DFT results

compound & space group & case & method & result \\
\hline
MnScCrSe₄ & P2/m & - & HSE06 & calculated E_gap 0.00 eV \\
CaTaO2N & Pmc21 & - & r²SCAN & formation energy from the elements -2.68 eV/atom \\
AgHgGaSe3 & C2 & - & r²SCAN+rVV10 & net magnetization 0.00 μB per atom \\
Sr₂(CO₃)(SeO₃) & P2₁/m & - & PBEsol & cell volume per atom 14.1 Å³/atom \\
Y4SiBi2Br & I4/mmm & - & r²SCAN & net magnetization 0.00 μB per atom \\
Li₃ZnSbO₅ & Cm & - & r²SCAN & cell volume per atom 9.6 Å³/atom \\
LiSbP₂Se₆ & P3̄1c & - & r²SCAN+rVV10 & net magnetization 0.00 μB per atom \\
CsVMoO₆ & Ima2 & - & r²SCAN & formation energy from the elements -2.35 eV/atom \\
SbTeI & P3m1 & - & r²SCAN+rVV10, averaged at 300 K & average hole effective mass 0.64 m_e \\
K3V5O14 & P31m & - & r²SCAN & high-frequency dielectric constant 4.10; min. optical phonon freq. 66 cm^-1; maximum zone-center phonon frequency with LO-TO splitting 1056 cm^-1; polar coupling factor 1/ε(∞) − 1/ε(0) 0.187 \\
ullmannite-type IrSbSe & - & temperature: 300 & Boltzmann equation in PET-MAD, on a structure that the potential relaxed and DFT didn't & coherence fraction κC/κL at 300 K (MLIP, BTE) 1 %; four-phonon scattering rate normalized to the total rate for heat-carrying phonons at 300 K (BTE with MLP force constants) 2 %; Λ50 at 300 K (phonon BTE, MLIP) 161.1 nm \\
BeAl7 & Fm-3m & - & r²SCAN & net magnetization 0.00 μB per atom \\
cubic indium germanate & - & - & r²SCAN & net magnetization 0.00 μB per atom \\
ThCoB₄ & Cmmm & - & r²SCAN & formation energy from the elements -0.50 eV/atom \\
NaCaPdH6 & F-43m & - & r²SCAN & calculated E_gap 0.00 eV \\
Cs₃Hg₂Cl₇ & I4/mmm & - & r²SCAN+rVV10 & cell volume per atom 31.9 Å³/atom \\